{"compound": "TaC", "space_group": "Fm-3m, #225", "system": "H diffusing interstitially, no tunneling, under 1 bar of H2, as if the solution stayed dilute and no compound formed", "method": "r²SCAN+rVV10 + harmonic transition-state theory on rescaled r²SCAN geometries and vibrations", "remark": "not checked against measurements", "log10 permeability in atoms/(m·s) at 100 °C": -15.3, "log10 permeability in atoms/(m·s) at 400 °C": 0.1, "log10 permeability in atoms/(m·s) at 800 °C": 7.3}
{"compound": "gas-phase ion-pair formation e⁻ + InCl2(OSiMe3) → InCl(OSiMe3)⁺ + Cl⁻ + e⁻", "method": "r²SCAN-D4//ωB97X-D3(BJ)", "remark": "not checked against measurements", "thermochemical reaction threshold ΔE(0 K) [eV]": 7.61}
{"compound": "beta-Ga2O3", "space_group": "C2/m", "system": "Tc on Ga's site, on the Ga site with 6 O neighbours at a mean 2.00 Å, net spin 2 μB at charge +2 and 3 μB at charge +1", "method": "DD-r²SCAN", "generalised configuration coordinate offset ΔQ between the +2 and +1 charge states [amu^½ Å]": 1.88, "maximum atomic displacement between charge states +2 and +1 [Å]": 0.12}
{"compound": "amorphous InGaZnO4 (cooled at 3 K/ps)", "system": "Ga atom (with a share of the trapped electrons; neighbours O at 1.94, 1.94 and 1.96 Å; nearest metal Zn at 2.44 Å; 1.39 Å from the defect) at an O vacancy (charge 0; the missing O was bonded to 1 Ga and 2 Zn; nearest metals Ga at 1.4 Å, Zn at 1.8 Å, Zn at 1.9 Å, Ga at 2.9 Å and Ga at 3.0 Å)", "method": "r²SCAN", "remark": "such values missed their lab check; a learned potential made the glass", "quadrupole interaction constant C_Q of the ⁷¹Ga nucleus [MHz]": -22.4, "EFG asymmetry parameter η": 0.77}
{"compound": "Si27C18O45H54 model of porous organosilicate glass (SiCOH) with two methyls for every three silicon atoms", "system": "one NH3 molecule, at one cell's lowest site, centred 2.47 Å from the nearest atom of the undisturbed glass, closest contact H to O 2.39 Å", "method": "r²SCAN on r²SCAN+rVV10 geometries", "remark": "not checked against measurements; the glass is a bond-switching model", "E(host + dissolved gas) − E(host) − E(free gas) [eV]": -0.22}
{"compound": "O-covered Ir(111) (0.25 ML, fcc sites, 2×2)", "system": "C atom (bonded to 2 C and N, and to Ir of the surface) of intact adsorbed aniline, coverage 0.98 per nm²", "method": "RPBE ΔSCF on r²SCAN+rVV10 geometries", "remark": "its lab check passed, but had no case like this; a bond of the surface opens", "C 1s BE (vs. E_F, one-point calibration to experiment) [eV]": 285.72}
{"compound": "N2/γ-TiAl(110) (Al-terminated)", "method": "rev-vdW-DF2", "change in zero-point vibrational energy (ZPVE) upon adsorption [eV]": 0.05, "total net Bader charge summed over the adsorbate atoms [e]": -2.27, "adsorption-induced work function change at a coverage of one adsorbate per 1.37 nm² [eV]": -0.07, "highest harmonic wavenumber of the adsorbate [cm^-1]": 1107}
{"compound": "P substituting for Se in free-standing monolayer 1T-HfSe2", "method": "rev-vdW-DF2", "remark": "depends on the cell's size; a lower bound, as the guest's own compounds aren't counted; not checked against measurements", "zero-charge formation energy under hafnium-rich conditions, with phosphorus from black phosphorus [eV]": -0.15, "zero-charge formation energy under selenium-rich conditions, with phosphorus from black phosphorus [eV]": 1.76}
{"compound": "GaP", "space_group": "F-43m, #216", "system": "Lomer dislocation, Burgers vector 1/2⟨110⟩, line along ⟨110⟩, glide plane (001), core structure: 5/7 ring, dipole array with cores 19 Å apart", "method": "dielectric-dependent r²SCAN hybrid on r²SCAN geometries", "remark": "the same calculation in HSE06 missed its lab check; the crystal between the cell's cores is strongly sheared", "E_HOMO − E_VBM(bulk) over both dislocation cores, with bulk E_g = 2.35 eV [eV]": 0.36, "lowest unoccupied state above the bulk valence band maximum, over both dislocation cores, for a bulk band gap of 2.35 eV [eV]": 1.66}
{"compound": "amorphous In-Ga-Zn oxide (In:Ga:Zn = 5:1:6)", "system": "O atom (bonded to 1 In and 2 Zn at 1.93 to 2.09 Å), defect-free, quenched sample 3", "method": "r²SCAN with semicore states", "remark": "such values missed their lab check; a learned potential made the glass", "¹⁷O C_Q [MHz]": -5.08}
{"compound": "hexagonal BN", "system": "substitutional Cr impurity at the B site", "method": "r²SCAN+rVV10 with HSE06 band edges", "remark": "less sure for a partly filled d or f shell; the host's gap may be too narrow; this method missed its lab check", "charge-state transition level (+/0) referenced to the VBM [eV]": 2.21, "charge-state transition level (+/0) under the CBM [eV]": 3.30, "charge-state transition level (0/-) referenced to the VBM [eV]": 4.41, "charge-state transition level (0/-) under the CBM [eV]": 1.11}
{"compound": "NH2/H-terminated Si(100)-(2×1) (one of each per dimer, all NH2 on the same side of the dimer row)", "system": "Si atom (bonded to H and 3 Cl, and to N of the surface) of intact adsorbed SiHCl3, coverage 0.85 per nm²", "method": "r²SCAN ΔSCF on r²SCAN+rVV10 geometries", "remark": "not checked against measurements", "shift in silicon 2p3/2 binding energy from that of silicon bonded to H and 3 Cl in SiHCl3 vapour [eV]": -2.86, "initial-state part of the Si 2p3/2 shift (relative to Si bonded to H and 3 Cl in gaseous SiHCl3) [eV]": -1.07, "final-state (screening) part of the Si 2p3/2 shift (relative to Si bonded to H and 3 Cl in gaseous SiHCl3) [eV]": -1.79}